4H-Ge in P6₃/mmc, -4.5% biaxial strain in the (0001) plane
functional: rSCAN
strain energy Es: 60.20 meV atom⁻¹
mean in-plane stress (negative in compression): -10.11 GPa

AsB₄N₃ in Pmm2, +1% biaxial strain in the (100) plane, other dimensions held
functional: MACE-MPA-0 (machine-learned potential)
strain energy Es: 3.391 meV atom⁻¹
mean in-plane stress (negative in compression): 6.900 GPa

moganite (SiO2) in C2/c, +2% uniaxial strain along [001]
functional: GGA-PBEsol
strain energy Es: 0.488 meV atom⁻¹
uniaxial stress (+ tensile, − compressive): 1.028 GPa

CdHgSTe in P2, +3% biaxial strain in the (100) plane, other dimensions held
functional: GGA-PBE
remark: doubtful
strain energy Es: 9.817 meV atom⁻¹

MoS₂Se₂W in P6̄m2, -1% biaxial strain in the (0001) plane
functional: r2SCAN+D3(BJ)-ATM
strain energy Es: 3.274 meV atom⁻¹
mean in-plane stress (negative in compression): -2.740 GPa

Ge₂O₁₀Si₃ in C2, +1% biaxial strain in the (001) plane, other dimensions held
functional: rigid-ion Morse (force field)
strain energy Es: 2.603 meV atom⁻¹
mean in-plane stress (negative in compression): 1.715 GPa

Al₂FeO₄ in Fd3̄m, +2.25% biaxial strain in the (001) plane
functional: GGA-PBEsol
remark: doubtful
strain energy Es: 6.496 meV atom⁻¹

tetragonal O₃W in P4/nmm, -0.75% biaxial strain in the (001) plane
functional: PET-OMat-S (machine-learned potential)
strain energy Es: 2.439 meV atom⁻¹
mean in-plane stress (negative in compression): -3.515 GPa

Sr5Bi3 in P63/mcm, +1.5% uniaxial strain along [1-100]
functional: PET-OMAD-S (machine-learned potential)
strain energy Es: 1.548 meV atom⁻¹
uniaxial stress (+ tensile, − compressive): 0.857 GPa

GaAl2AsSb2 in P3m1, -1% biaxial strain in the (11-20) plane
functional: PET-MAD-S 1.6 (machine-learned potential)
strain energy Es: 2.036 meV atom⁻¹
mean in-plane stress (negative in compression): -1.198 GPa

Au2Pb in Fd-3m, -1% biaxial strain in the (001) plane
functional: GGA-PBEsol
strain energy Es: 1.780 meV atom⁻¹
mean in-plane stress (negative in compression): -1.322 GPa

Ge₅Si₃ in P4̄3m, +0.5% biaxial strain in the (001) plane
functional: DFT-LDA
strain energy Es: 0.519 meV atom⁻¹
mean in-plane stress (negative in compression): 0.783 GPa

AsGa, +3% biaxial strain in the (001) plane, other dimensions held
functional: optB88-vdW
strain energy Es: 16.46 meV atom⁻¹
mean in-plane stress (negative in compression): 3.622 GPa

HgSe₂Zn in P3m1, -0.5% biaxial strain in the (0001) plane
functional: r²SCAN
strain energy Es: 0.380 meV atom⁻¹
mean in-plane stress (negative in compression): -0.463 GPa

PbSi3C4 in P3m1, +1.5% uniaxial strain along [11-20]
functional: AM05
strain energy Es: 2.900 meV atom⁻¹
uniaxial stress (+ tensile, − compressive): 4.916 GPa

Hf3W3Ga2 in R32, +0.5% biaxial strain in the (0001) plane
functional: PET-OMat-S (machine-learned potential)
strain energy Es: 0.340 meV atom⁻¹
mean in-plane stress (negative in compression): 0.645 GPa

NbO₈TaY₂ in P2, +3% uniaxial strain along [010], other dimensions held
functional: SevenNet-0 (machine-learned potential)
strain energy Es: 4.099 meV atom⁻¹
uniaxial stress (+ tensile, − compressive): 3.093 GPa

TiCrC2 in R-3m, +0.8% biaxial strain in the (0001) plane
functional: PET-MAD-S 1.6 (machine-learned potential)
strain energy Es: 1.961 meV atom⁻¹
mean in-plane stress (negative in compression): 4.235 GPa

MoSiC2 in P63mc, +2% biaxial strain in the (0001) plane, other dimensions held
functional: GGA-PBEsol
strain energy Es: 14.56 meV atom⁻¹
mean in-plane stress (negative in compression): 9.849 GPa

AlGa₂InSe₆ in R3, -3% uniaxial strain along [0001]
functional: GGA-PBEsol
strain energy Es: 6.010 meV atom⁻¹
uniaxial stress (+ tensile, − compressive): -2.813 GPa

AgInTe₂ in R3m, +1.6% biaxial strain in the (11-20) plane
functional: PET-MAD-S 1.6 (machine-learned potential)
strain energy Es: 2.720 meV atom⁻¹
mean in-plane stress (negative in compression): 0.776 GPa

GaAl5Sb6 in Pm, +2.25% shear strain between [010] and [100]
functional: PET-OMAD-S (machine-learned potential)
strain energy Es: 1.403 meV atom⁻¹
τ_shear: 0.696 GPa

As₃Ga₄Sb in Cm, +0.5% biaxial strain in the (001) plane
functional: PET-OMat-S (machine-learned potential)
strain energy Es: 0.428 meV atom⁻¹
mean in-plane stress (negative in compression): 0.530 GPa

K₂NbO₆Sb in P4/mmm, -1.6% biaxial strain in the (001) plane
functional: PET-OMAD-S (machine-learned potential)
strain energy Es: 8.620 meV atom⁻¹
mean in-plane stress (negative in compression): -7.084 GPa

TaTiSi2 in Cmmm, -3% biaxial strain in the (001) plane
functional: PET-OMat-S (machine-learned potential)
strain energy Es: 17.54 meV atom⁻¹
mean in-plane stress (negative in compression): -6.232 GPa

Sr3Hf2ZrO9 in P4/mmm, +3% biaxial strain in the (001) plane
functional: SevenNet-l3i5 (machine-learned potential)
strain energy Es: 27.66 meV atom⁻¹
mean in-plane stress (negative in compression): 9.661 GPa

2H-BaMnO₃ in P6₃/mmc, +1.5% biaxial strain in the (0001) plane, other dimensions held
functional: MACE-MPA-0 (machine-learned potential)
strain energy Es: 4.225 meV atom⁻¹
mean in-plane stress (negative in compression): 3.011 GPa

SnPb2SeTe2 in P-3m1, -1.2% uniaxial strain along [11-20]
functional: r²SCAN
strain energy Es: 0.814 meV atom⁻¹
uniaxial stress (+ tensile, − compressive): -0.658 GPa

La₂LuO₆Y in P3m1, +1.5% uniaxial strain along [11-20], other dimensions held
functional: CHGNet 0.3.0 (machine-learned potential)
strain energy Es: 1.882 meV atom⁻¹
uniaxial stress (+ tensile, − compressive): 2.571 GPa

LiO₃Ta in Cmcm, -1% biaxial strain in the (100) plane
functional: GGA-PBEsol
strain energy Es: 1.923 meV atom⁻¹
mean in-plane stress (negative in compression): -1.989 GPa

MgCd2Zn3Se6 in P31m, +1.2% uniaxial strain along [1-100]
functional: PBE+U
remark: doubtful: it includes the strain energy of another functional's geometry
strain energy Es: -1.899 meV atom⁻¹

Mo2S2TeSe in P3m1, -0.5% uniaxial strain along [11-20]
functional: rev-vdW-DF2
strain energy Es: 0.311 meV atom⁻¹
uniaxial stress (+ tensile, − compressive): -0.883 GPa